Simulation summary

Ba3In2O6 [I4/mmm] | r2SCAN | lattice thermal conductivity κ$_{a}$ at 300 K from r2SCAN BTE calculations 2.62 W/m·K | κ$_{L}$ along b at 300 K (r2SCAN, phonon BTE) 2.62 W/m·K | c-axis phonon thermal conductivity κ$_{ph}$ at T = 300 K (Boltzmann transport equation, r²SCAN meta-GGA) 1.89 W/m·K | r2SCAN BTE mean free path Λ$_{50}$ at 50% thermal conductivity accumulation at 300 K 10.7 nm | directionally averaged lattice thermal conductivity κ$_{l}$ at 300 K for a monoisotopic composition (Peierls–Boltzmann equation, r2SCAN) 2.38 W/m·K | τ$_{4ph}$⁻¹/τ$_{tot}$⁻¹ for heat-carrying modes (r2SCAN-BTE, T = 300 K) 19.2 %
MnCo$_{5}$Ga$_{2}$ [I4/mmm] | r2SCAN+rVV10 | calculated density 8.83 g/cm3 | energy relative to competing phases 28 meV per atom | atomization energy per atom 4.44 eV atom⁻¹ | N(E$_{F}$) 0.26 per eV per atom
MgCdO2 [Pmc21] | HSE06 | static relative permittivity 7.4
LaSc$_{3}$Te$_{6}$ [P2$_{1}$/m] | r2SCAN | largest principal value of the r2SCAN BTE lattice thermal conductivity tensor at 300 K 2.27 W/m·K